First-principles data

At the r2SCAN ΔSCF level, an In atom (neighbours O at 2.07, 2.10, 2.13, 2.15 and 2.17 Å; nearest metal Ga at 3.02 Å; 2.26 Å from the defect) at an O vacancy (charge +2; the missing O was bonded to 1 In, 1 Ga and 1 Zn; nearest metals Zn at 2.0 Å, In at 2.3 Å, Ga at 2.9 Å, Zn at 3.2 Å and Ga at 3.3 Å) in InGaZnO4 (amorphous, low density, 4.75 g/cm³) (remark: not checked against measurements; a learned potential made the glass; without the cell's charged background, about 0.2 eV higher per unit of positive charge) shows an indium 3d core-level binding energy minus its mean value in the film without defects of 0.49 eV.